DFT results

amorphous HfO₂ with 6.7 OH/nm², reaction Si(nPr)Cl3 → Si(nPr)Cl2* + Cl* (Si(nPr)Cl3 = trichloro(propyl)silane), 1.19 nm² cell, gas at 10 Pa / transition-state theory on rev-vdW-DF2//r2SCAN+rVV10 (remark: this method missed its lab check on sticking probabilities; a lower path may exist; includes a rearrangement of the surface; one patch of a glass that a learned potential made; other bonds change too; the product can fall back, so it assumes a further step that takes 1 s; with estimated vibrations) / base-10 logarithm of the per-site net rate in s⁻¹ at 150 °C, assuming no competing reactions: 0.3 / base-10 logarithm of the per-site net rate in s⁻¹ at 250 °C, assuming no competing reactions: -2.2 / base-10 logarithm of the per-site net rate in s⁻¹ at 350 °C, assuming no competing reactions: -4.2 / base-10 logarithm of the per-site net rate in s⁻¹ at 450 °C, assuming no competing reactions: -5.7
amorphous SiO₂ with 4.1 OH/nm², reaction C4H11O2Si* + H2 → C4H12O2Si + H* at a full inhibitor layer of butyltrihydroxysilane (bound by Si(nBu)(OH)3 + H* → SiC4H11O2* + H2O; 2.8 per nm²), 1.45 nm² cell / r2SCAN+rVV10 (remark: one patch of a glass that a learned potential made; the slab has a lower form) / dTS(Si–H) of the bond formed in the reaction: 1.67 Å / dTS(H–O) of the bond formed in the reaction: 1.09 Å / interatomic H–H distance at the TS for a bond that breaks: 1.18 Å / dTS(Si–O) of the bond cleaved in the reaction: 1.97 Å / lower bound on the imaginary frequency of the transition state: 767 1/cm / zero-point energy difference between the transition state and the separated reactants: 0.12 eV
bare Cu(111), reaction Ru(tmm)(CO)3 → Ru(tmm)(CO)2* + CO* (Ru(tmm)(CO)3 = tricarbonyl(trimethylenemethane)ruthenium) at a full inhibitor layer of imidazole (bound by imidazole → C3H3N2* + ½ H2; 6.1 per nm²), less one molecule per cell,, 1.48 nm² cell / r2SCAN+rVV10 (remark: not checked against measurements; a surface atom is drawn up, over an unknown barrier) / ΔE_rxn (separated reactants → adsorbed products): 1.23 eV
bare (100) face of TiN, reaction [C6H5O]* + Ru(tmm)(CO)3 → [C6H5O]Ru(tmm)(CO)2* + CO (Ru(tmm)(CO)3 = tricarbonyl(trimethylenemethane)ruthenium) at a full inhibitor layer of phenol (bound by phenol → C6H5O* + ½ H2; 5.6 per nm²), less one molecule per cell,, 1.78 nm² cell / optB88-vdW//r2SCAN+rVV10 (remark: not checked against measurements; from a constrained structure, not a true saddle) / transition-state energy relative to the separated reactants: 6.58 eV / activation energy from the adsorbed state: 7.49 eV
pristine W(110), reaction Si(OH)(OtBu)3 → Si(OH)(OtBu)2* + OtBu* (Si(OH)(OtBu)3 = tris(tert-butoxy)(hydroxy)silane) at a full inhibitor layer of (dimethylamino)trimethylsilane (bound by SiMe3(NMe2) → SiC5H14N* + ½ H2; 2.0 per nm²), less one molecule per cell,, 1.48 nm² cell, gas at 10 Pa / transition-state theory on rev-vdW-DF2//r2SCAN+rVV10 (remark: not checked against measurements; an unconfirmed saddle; with estimated vibrations) / log10 of the rate constant from the adsorbed state in s⁻¹ at 250 °C: -9.2
pristine Ru(0001), reaction Hf(NMe2)4 → Hf(NMe2)3* + NMe2* (Hf(NMe2)4 = tetrakis(dimethylamido)hafnium) at a full inhibitor layer of 1-octanethiol (bound by OctSH → C8H17S* + ½ H2; 5.7 per nm²), 1.57 nm² cell, gas at 10 Pa / transition-state theory on rev-vdW-DF2//r2SCAN+rVV10 (remark: not checked against measurements; from a constrained structure, not a true saddle; with estimated vibrations) / log10 of the rate constant from the adsorbed state in s⁻¹ at 250 °C: -91.4